First-principles data

We ran LC-ωPBE on monoclinic CoAs$_{2}$ (cobalt diarsenide) (space group P2$_{1}$/c) (ε_[010] = -0.5%, uniaxial) and found that its theoretical band gap is 3.89 eV. Experimentally, unstrained CoAs2 (P21/c) has a band gap of 0.35 eV (thermal gap, approximate).
We ran AM05 on delafossite YCuO$_{2}$ (space group R$\bar{3}$m) ((11$\bar{2}$0)-plane biaxial strain: +2%) and found that its mean electronic relative permittivity is 4.874 and its long-wavelength refractive index (mean over directions) is 2.208.